Computed values

HSE06+D3(BJ) gives an isolated sheet of zirconium vanadium tin selenide (ZrVSnSe<sub>6</sub>) in Cm (1 ML) (remark: doubtful: it includes the strain energy of another functional's geometry) a formation energy per atom of -0.72 eV/atom.

PET-OMat-S (machine-learned potential) predicts that a neutral missing Ru atom (site 4 of 4) in Ta-Ru-Rh-Al compound TaRu<sub>2</sub>RhAl<sub>2</sub> in P4mm (48-atom cell, μ<sub>i</sub> = μ<sub>i</sub>(pure element)) has an E<sub>f</sub> of 1.38 eV.

DFT (r2SCAN) gives a neutral missing Co atom in Mo-Ir-Co compound MoIrCo<sub>2</sub> in P4/mmm (32-atom supercell) (remark: doubtful) an average outward movement of the atoms coordinating the defect site of -0.018 angstrom and a largest displacement magnitude among host-lattice atoms of 0.093 angstrom.

optB88-vdW gives a neutral missing Sb atom (5-fold site) in lanthanum iridium rhodium antimonide (LaIrRhSb<sub>2</sub>) in P4/nmm (30-atom supercell) a density of states within about 0.4 eV of the Fermi energy of 0.649 states/eV per atom.

hybrid DFT (HSE06) gives ordered Ba<sub>1.5</sub>Sr<sub>0.5</sub>Si<sub>3</sub> in Amm2 a calculated band gap of 0.00 eV.

rVV10 predicts that hafnium titanium telluride (HfTi<sub>5</sub>Te<sub>18</sub>) in P1 has a formation energy per atom of -0.45 eV/atom.

r²SCANh predicts that ZnCr2SnO6 in R3 has a calculated largest gap near E<sub>F</sub> of 3.552 eV, a calculated energy gap between occupied and unoccupied states of 3.552 eV and a highest spin moment of any atom of 2.617 μB.

DFT (PBEsol) predicts that the (010) face of gallium aluminum arsenide (Ga<sub>2</sub>AlAs<sub>3</sub>) in Cc (t<sub>film</sub> = 3.5 Å) has an electron affinity χ of 3.47 eV.